Simulation summary

Within DFT-PBEsol, a (111)-oriented surface of purple gold (AuAl₂) (slab thickness = 10.4 Å) is found to have a work function of 4.22 eV. Within DFT-r2SCAN, monoclinic TaAsP(110) surface (space group C2/m) (slab thickness = 12.3 Å) is found to have a work function of 5.17 eV.